Simulation summary

DFT-HSE06 gives Mg2C3 [C2/m, #12] (+1.2% uniaxial strain along [001]) a minimum optical phonon frequency ω_min at the Γ point (imaginary modes negative) of 234.4 cm-1.

rVV10 predicts that SnSe2 [R-3m] (at 6 GPa) has a minimum optical phonon frequency ω_min at the Γ point (imaginary modes negative) of 105.2 cm-1.

DFT-HSE06 gives Ti2CuAl3 [R-3m] (+0.75% biaxial strain in the (11-20) plane) a minimum optical phonon frequency ω_min at the Γ point (imaginary modes negative) of 115.9 cm-1.

DFT-HSE06 predicts that SrZnO2 [R-3m] has a minimum optical phonon frequency ω_min at the Γ point (imaginary modes negative) of 115.1 cm-1.

DFT-PBEsol predicts that NaLaZrO4 [P4/nmm, #129] has a minimum optical phonon frequency ω_min at the Γ point (imaginary modes negative) of -73.26 cm-1.

DFT-PBEsol predicts that Sc2YAlN4 [P3m1] (on the lattice of Sc2InAlN4) has a minimum optical phonon frequency ω_min at the Γ point (imaginary modes negative) of 88.16 cm-1, an average high-frequency dielectric constant of 6.486, a directionally averaged long-wavelength refractive index of 2.547 and a birefringence (n_e − n_o) of -0.035.

DFT-HSE06 gives Sc2Ag3 [I4/mmm, #139] (at 5 GPa) a minimum optical phonon frequency ω_min at the Γ point (imaginary modes negative) of 100.5 cm-1.

DFT-PBEsol gives KInSe2 [P-3m1, #164] (on the lattice of KScSe2) a minimum optical phonon frequency ω_min at the Γ point (imaginary modes negative) of 93.91 cm-1, an average high-frequency dielectric constant of 6.865 and a directionally averaged long-wavelength refractive index of 2.620.